Calculated properties

r2SCAN gives Pca2₁ HfO2 with Mg on 3.12% and Mo on 3.12% of the cation sites (stress-free, one Hf30MgMoO64 SQS, homogeneous ferroelectric reversal along the tetragonal-mediated path) (remark: not checked against measurements) a ferroelectric switching barrier of 59.8 meV per formula unit, an energy difference between the reversed and initial states at fixed dopant positions of -1.9 meV per formula unit and a ½ΔP on switching, c-axis component of 51.0 μC/cm².
HSE06 on r2SCAN geometries gives an In atom (bonded to 5 O; 2.44 Å from the defect) at an O vacancy holding one H (charge +1; as H on metal; the missing O was bonded to 1 In and 2 Ga; nearest metals Ga at 1.8 Å, Ga at 1.9 Å, In at 2.4 Å, Ga at 3.2 Å and Ga at 3.5 Å) in a-In–Ga–Zn–O with cation ratio In:Ga:Zn = 1:4:1 (remark: such values missed their lab check, which had only other elements; a learned potential made the glass) an indium-115 quadrupolar coupling C_Q of 293 MHz.
LC-ωPBE-D3(BJ)/SMD//B3LYP-D4 gives the combined attack of HF and H3O⁺ on a GaF2(H2O)-OGa(OH)2(H2O) cluster representing Ga2O3 with Ga–O bond rupture in aqueous medium (pathway with the new ligand coordinating to the metal first, 3 additional explicit waters, preformed etchant complex at 1 mol/L) (remark: this method missed its lab check; the metal has fewer neighbors than in many solids, so may react far more easily than its film; the metal may hold too few waters; ωB97M-V's barriers on metals are below measured ones; forms with a further bridge, which can be much lower, were left out) a Gibbs energy of activation at 25 °C taken as the largest increase from the reactants or any preceding minimum of 46.4 kJ/mol and a log₁₀(k_TST/s⁻¹) per bond (25 °C, [preassociated etchant] = 1 M) of 4.7.
ωB97M-V//r2SCAN+rVV10 predicts that the reaction Ta(NMe2)5 → Ta(NMe2)4* + NMe2* (dissociative adsorption) on bare monoclinic HfO2(-111) (1.31 nm² cell) (remark: not checked against measurements) has an E_ads of the unreacted molecule (negative = bound) of -2.51 eV, a reaction energy from separated reactants to product of -2.36 eV and a reaction energy for the lowest-energy site found, from separated reactants to product of -3.96 eV.
r2SCAN predicts that an O atom (bonded to 3 In and 1 Zn; 2.90 Å from the defect) at an O vacancy (charge +2; the missing O was bonded to 2 In and 1 Ga; nearest metals Ga at 2.1 Å, In at 2.4 Å, In at 2.4 Å, Zn at 2.9 Å and In at 3.5 Å) in amorphous In-Ga-Zn oxide (In:Ga:Zn = 10:1:1) (remark: not checked against measurements; a learned potential made the glass; without the cell's charged background, about 0.2 eV higher per unit of positive charge; with the core hole its sign may differ) has an O 1s BE shift (initial state only) vs. mean O BE of the defect-free film of -0.17 eV and an O 1s binding energy shift in the initial-state approximation, relative to the same atom without the defect of 0.01 eV.
rev-vdW-DF2//r2SCAN+rVV10 predicts that the reaction O-H* + O-Sn(OMe)3* → (O)2Sn(OMe)2* + MeOH (later ligand exchange; following O-H* + Sn(OMe)4 → O-Sn(OMe)3* + MeOH; the grafted Sn is bonded to one O and one OH of the surface) on hydroxylated rutile SnO2(110), with 4.7 terminal OH and 4.7 bridging OH per nm² (1.29 nm² cell) (remark: r2SCAN+rVV10 missed its lab check on barriers; a lower path may exist; sensitive to the slab's thickness; the starting surface has a lower form) has an activation barrier of 0.46 eV, a reverse barrier height with respect to the products in their adsorbed state of 0.33 eV and an overall barrier height, largest energy difference between any state and a later, higher one, counting desorption of 0.89 eV.
HSE06 at r2SCAN's lattice gives a C_O-Si_Zr pair in m-zirconium oxide (charge +3, at a 3-fold site of O, C1 symmetry, local vibrational mode: the 3rd highest of 3) (remark: its lab check passed, but had no case like this; may lie within the host's longitudinal optical band) a harm. freq. of 832 cm⁻¹.
r2SCAN on HSE06 geometries predicts that F on O's site next to F on O's site in rutile TiO2 (P42/mnm) (charge 0, spin 1, about C2 symmetry, nucleus: O with 3 Ti at 1.87 to 2.02 Å, 2.02 Å from the atom with the most spin, mean of 2 alike) (remark: the sign means little, as η is near 1) has a ¹⁷O quadrupolar coupling constant CQ of 1.15 MHz.
LC-ωPBE-D3(BJ)/SMD//B3LYP-D4 gives MoO2(OH)–OMoO2OH + H3O⁺(aq) (Mo–O acid hydrolysis, MoO3 cluster model) (1 M etchant, +2 explicit H2O, hydrolytic cleavage) (remark: this method missed its lab check; includes the metal's uptake of water; the metal may hold too few waters; forms with a further bridge, which can be much lower, were left out) a complexation free energy at 25 °C (reactant complex minus separated reactants) of 17.2 kJ/mol, a free-energy level of the transition state relative to the separated reactants, Mo-O bond scission with H transfer, 25 °C of 49.7 kJ/mol and a ΔG of the product complex vs. separated reactants (25 °C) of 41.4 kJ/mol.
r2SCAN+rVV10 predicts that the reaction Ga-O + CH3OH → Ga-OCH3 + H-O of one molecule with one Ga-O bond in amorphous InGaZnO4 (at one 1.84 Å bond picked for a low product, with the attacked Ga bonded to 4 O, and the leaving O to 2 Ga and 1 Zn at angles of 111° and 123° to the bond, with the molecule beside it, before it reacts) (remark: a learned potential made the glass; other bonds change too) has a distance between the attacked Ga and the leaving O of 1.85 Å, a d(Ga–O) between the attacked atom and the O from the molecule of 4.31 Å, a d(O_molecule–H_transferred) of 1.01 Å and a distance of the transferred hydrogen atom from the leaving oxygen atom of 4.67 Å.
HSE06 gives a C_Si-S_O pair in α-quartz silicon dioxide (most stable geometry for each charge state) (remark: not checked against measurements) an Ω_rel at q = 0 of -13.5 Å³, a strain derivative of the formation energy in charge state 0 under tensile biaxial strain in the (001) plane of 42 meV/%, a rate of change of the formation energy with uniaxial-stress tensile strain along [100], q = 0, lowest value over orientations of -4 meV/% and a strain derivative of the defect formation energy for uniaxial stress along [100] (tensile strain positive), charge state 0, maximum over defect orientations of 68 meV/%.
RPBE on r2SCAN+rVV10 geometries predicts that a shorted metal-ferroelectric-metal structure of Pca2_1 Hf0.5Zr0.5O2(111) with Ru(0001) as top and bottom electrodes (6 cation planes thick, ordered alloy, hcp Ru strained to the oxide's in-plane lattice, abrupt single-domain model, P relative to fluorite (cubic), top Ru electrode with its interface plane replaced by Mo, P away from the top interface) (remark: the same calculation in HSE06 missed its lab check) has an electron injection barrier at the electrode from which the polarization points away of 1.03 eV, an EC − EF at the interface that the polarisation points towards of 1.83 eV, a hole barrier Φh at the interface with negative bound polarization charge of 3.12 eV and a p-type SBH (polarization into the interface) of 2.31 eV.
HISS predicts that a Ga_Si-H_i pair in 4H-silicon carbide (quasi-cubic Si site, spin moment 1 μB in charge state -1 and 0 μB in charge state -2) (remark: one charge is never the lowest (negative U); the pair isn't bound at some charges; such barriers missed their lab check, and real ones can be far lower) has a classical activation energy for electron capture at charge -1, from the CC diagram of 0.21 eV, a Marcus activation energy for electron capture by the defect in charge state -1 of 0.25 eV and a hole capture barrier from Marcus theory (initial charge state -2) of 0.33 eV.
HSE06 on r2SCAN geometries gives Se_Si at the 90° Shockley partial in cubic silicon (Si) (No. 227) (Burgers vector 1/6⟨112⟩, line along ⟨110⟩, glide plane (111), core structure: glide set, with the double-period reconstruction, one defect per 15.4 Å of line) (remark: the same calculation in r2SCAN missed its lab check) a segregation energy from the bulk (charge state +1) to the dislocation core (charge state 0), Fermi level at mid-gap, sign chosen so that positive means attraction of 0.85 eV, a defect–dislocation binding energy for q = +2, positive for attraction of 0.34 eV, a defect–dislocation binding energy for q = +1, positive for attraction of 0.69 eV and a defect–dislocation binding energy for q = 0, positive for attraction of 1.19 eV.
r2SCAN+rVV10 on rescaled r2SCAN geometries gives vacancy-trapped phosphorus in cubic aluminum (Al) (No. 225) (phosphorus uptake from PH3 with H2 evolution, at a site bordered by 12 Al, counting the cost of creating the vacancy) (remark: not checked against measurements) an energy of solution ΔE_sol (ZPE not included) of 0.51 eV and an E_sol incl. r2SCAN ZPE of 0.29 eV.
a mean-field microkinetic model on RPBE//rev-vdW-DF2 (worse than guessing on published processes) gives the Ni(CO)4/AlH3(N(CH3)3) thermal ALD process for NiAl on Al-terminated NiAl(100) (doses: 10 Pa for 2 s then 100 Pa for 10 s, with 5 s purges) (remark: this model missed its lab check; growth from the precursor alone may be false; the model has no sink for the precursor's carbon, so any that stays limits growth; saturation is unsure, as dense layers rebuild the surface; unlimited, CVD-like growth from an endless supply of gas, off the film's composition, with solid Al2O3 favoured; the co-reactant alone keeps depositing its own metal) a net Al GPC at 400 °C of 3.7e+06 atoms/nm² and a net Ni GPC at 400 °C of 0.57 atoms/nm².
r2SCAN+rVV10 gives the reaction OH(surface) + HBr(g) → Br(surface) + H2O(g) on β-Si3N4(0001) with 6.0 OH and 6.0 NH per nm², after replacing 6.0 OH per nm² by Br (1.50 nm² supercell) (remark: not checked against measurements; the starting surface has a lower form) an average reaction energy from zero to this coverage of 0.33 eV and a mean ΔE_rxn from 4.0 nm⁻² up to this coverage of 0.33 eV.
LAK on r2SCAN geometries predicts that a Ga atom (bonded to 5 O; 3.39 Å from the defect) at interstitial H (charge -1; as H on metal; nearest metals Ga at 1.5 Å, Ga at 2.6 Å, Ga at 2.6 Å, Ga at 2.7 Å and Ga at 3.4 Å) in Ga2O3 (amorphous) (remark: such values missed their lab check; a learned potential made the glass; usually not the lowest form at this charge) has a C_Q (e²qQ/h) of ⁷¹Ga of -27.2 MHz.
harmonic transition-state theory on RPBE//rev-vdW-DF2 gives the surface step CH3CH* + O* → CH2CH* + OH* on the (100) face of iridium a log10 of the forward rate constant in s⁻¹ at 200 °C, per site at unit coverages of 3.7, a log10 of the forward rate constant in s⁻¹ at 300 °C, per site at unit coverages of 5.3, a log10 of the forward rate constant in s⁻¹ at 400 °C, per site at unit coverages of 6.4 and a log10 of the reverse rate coefficient in s⁻¹ per surface site at 300 °C, for unit coverages of the reacting species of 2.5.
HSE06 predicts that Ag on Zn's site next to Ga on Zn's site in wurtzite ZnO (P63mc) (in its lowest form at each charge) (remark: not checked against measurements) has an Ω_rel at q = 0 of 7.2 Å³, a strain derivative of the formation energy in charge state 0 under tensile biaxial strain in the (001) plane of -74 meV/%, a rate of change of the formation energy with uniaxial-stress tensile strain along [100], q = 0, lowest value over orientations of -27 meV/% and a strain derivative of the defect formation energy for uniaxial stress along [100] (tensile strain positive), charge state 0, maximum over defect orientations of -17 meV/%.
r2SCAN gives a free-standing 0.62 nm thick (010) film of TiSi2 (Fddd) (with a the shortest axis and c the longest, 9 atomic layers, both faces Si-terminated and cut 0.72 Å above the next Ti layer, with 4.9 H atoms/nm² adsorbed in an ordered layer on the top face, 300 K, current along [100], by projection on atomic spheres) a G_ads/G_total (ballistic, adsorbed H) of 0.5 %, a fraction of the ballistic conductance carried by layer 1 from the top (Si) of 1.9 %, a fraction of the ballistic conductance carried by layer 2 from the top (Ti) of 28.3 %, a fraction of the ballistic conductance carried by layer 3 from the top (Si) of 2.6 %, a fraction of the ballistic conductance carried by layer 4 from the top (Si) of 2.0 % and a fraction of the ballistic conductance carried by layer 5 from the top (Ti) of 20.8 %.
HSE06 ΔSCF on r2SCAN geometries predicts that a Ga atom (neighbours O at 1.83, 1.87, 1.97, 1.99 and 2.03 Å; nearest metal Ga at 2.92 Å; 2.38 Å from the defect) at interstitial H (charge +1; as a hydroxyl; nearest metals Ga at 2.3 Å, Ga at 2.4 Å, Ga at 2.5 Å, Ga at 2.6 Å and Ga at 3.4 Å) in amorphous ternary oxide containing gallium and zinc in a mole ratio of 5 to 1 (remark: not checked against measurements; a learned potential made the glass; includes a lasting rearrangement of the glass; without the cell's charged background, about 0.2 eV higher per unit of positive charge) has a core-electron binding energy shift ΔCEBE of Ga 2p from the Ga mean in the defect-free film of 0.19 eV.
ωB97M-V//ωB97X-D3(BJ) gives the gas-phase ion-pair formation e⁻ + Hf(NHMe)(NMe2)3 → Hf(NHMe)(NMe2)2⁺ + NMe2⁻ + e⁻ (remark: not checked against measurements) a thermodynamic threshold (T = 0 K) of 8.95 eV.
binary-encounter-Bethe (BEB) theory on Hartree-Fock orbitals with an ωB97M-V threshold predicts that gaseous Co(CO)2(NO)(NMe3) (name: dicarbonyl(nitrosyl)(trimethylamine)cobalt) (remark: not checked against measurements; its ionization threshold is unsure; spin-contaminated) has a total electron ionization cross section at 8 eV of 0.223 Å², a total electron ionization cross section at 10 eV of 0.747 Å², a total electron ionization cross section at 12 eV of 1.22 Å², a total electron ionization cross section at 15 eV of 2.14 Å², a total electron ionization cross section at 20 eV of 5.11 Å² and a total electron ionization cross section at 30 eV of 11.3 Å².
r2SCAN on HSE06 geometries predicts that an Al_Si-Y_Zr pair in tetragonal zirconium orthosilicate (ZrSiO4) (No. 141) (charge -1, spin 1/2, about Cs symmetry, nucleus: Zr with 8 O at 2.11 to 2.28 Å, 2.28 Å from the atom with the most spin) (remark: the isotropic part lacks core polarization; in a test radical the isotropic part was over 25% off the all-electron value) has a ⁹¹Zr anisotropic hyperfine coupling constant b (A∥ = a + 2b) of 0.46 MHz.
G0W0@ωB97X-D3(BJ)//ωB97X-D3(BJ) predicts that gaseous Hf(NEtMe)3 (name: tris(ethylmethylamido)hafnium) (remark: not checked against measurements) has an ionisation energy of occupied level 7, counted from the highest, degenerate levels grouped of 12.5 eV, an ionisation energy of occupied level 8, counted from the highest, degenerate levels grouped of 13.3 eV, an ionisation energy of occupied level 9, counted from the highest, degenerate levels grouped of 14.3 eV, an ionisation energy of occupied level 10, counted from the highest, degenerate levels grouped of 14.9 eV, an ionisation energy of occupied level 11, counted from the highest, degenerate levels grouped of 15.3 eV and an ionisation energy of occupied level 12, counted from the highest, degenerate levels grouped of 15.8 eV.
HSE06 predicts that a F_O-Mg_Ti pair in tetragonal strontium titanium oxide (charge 0, spin 1/2, on the O site with 4 Sr and 2 Ti at a mean 2.49 Å, about C1 symmetry, nucleus: F with 1 Mg at 2.02 Å, 1 Ti at 2.13 Å and 2 Sr at 2.63 Å, part of the defect, 2.84 Å from the atom with the most spin) (remark: this charge is never the stable one; some of the distortion may be the host's own; in a test radical the isotropic part was over 25% off the all-electron value) has a ¹⁹F isotropic hyperfine interaction A_iso of -6.93 MHz and an anisotropic hf coupling A_aniso of ¹⁹F (A∥ = A_iso + 2A_aniso) of 1.68 MHz.
r2SCAN predicts that a Zn atom (bonded to 4 O; 3.71 Å from the defect) at an O vacancy holding one H (charge +1; as H on metal; the missing O was bonded to 2 In and 2 Zn; nearest metals Zn at 1.9 Å, Zn at 1.9 Å, In at 2.1 Å, In at 2.5 Å and Zn at 3.7 Å) in a-In–Ga–Zn–O with cation ratio In:Ga:Zn = 3:1:1 (remark: not checked against measurements; a learned potential made the glass; without the cell's charged background, about 0.2 eV higher per unit of positive charge; with the core hole its sign may differ) has a Zn 1s BE shift (initial state only) vs. mean Zn BE of the defect-free film of -0.11 eV and a Zn 1s binding energy shift in the initial-state approximation, relative to the same atom without the defect of -0.11 eV.
PBEsol at r2SCAN's lattice predicts that Cl on O's site next to Si on Al's site in α-Al2O3 (R-3c) (charge 0, C1 symmetry, atom: the defect's Si, with 3 O as neighbours) has an ωE (stiffest axis, all other atoms clamped) of 526 cm⁻¹.
r2SCAN+rVV10//rev-vdW-DF2 predicts that the reaction Ru(acac)2(CO)2* + H* → Ru(acac)(CO)2* + Hacac* on Al/Ru-terminated RuAl(110) (Hacac: acetylacetone (enol), acac: acetylacetonate) (remark: the same calculation in rev-vdW-DF2 missed its lab check; the energy of spin polarization is rev-vdW-DF2's; the saddle is only one stage's, and another may be higher; DFT didn't follow the whole path; the slab's lower magnetic state isn't used) has an Ea relative to separately adsorbed reactants of 2.50 eV.
rev-vdW-DF2 predicts that the surface step Si3H8* → SiH3SiH2SiH2* + H* on the Ni termination of δ-Ni2Si(100) (cell axes b < a < c) covered beforehand with 2.9 PF3 per nm² (supercell area of 1.05 nm²) (remark: not checked against measurements; the layer rearranges into a higher form than its reference, and a lower one may exist; an adsorbate has partly split; it may split as it lands) has a ΔEr (each adsorbed species calculated separately) of -0.31 eV.
r2SCAN+rVV10//rev-vdW-DF2 predicts that the conversion of adsorbed Rh(acac)(CO)2 into Rh(CH3C(O)CHC(CH2)O)(CO)2* and H* on Rh(211) pre-covered with 7.9 NH species nm⁻² (1.78 nm² cell, acac: acetylacetonate) (remark: the same calculation in rev-vdW-DF2 missed its lab check on clean surfaces' barriers; the slab's lower magnetic state isn't used) has a forward barrier Ea,fwd, referenced to the adsorbed reactant of 1.39 eV and a saddle-point energy with respect to the gaseous reactant of -0.86 eV.